## chalcopyrite copper gallium telluride (space group I-42d), neutral interstitial Ga (Ga_i), 32-atom cell, from the pure elements
r²SCAN results
energy of formation: 2.13 eV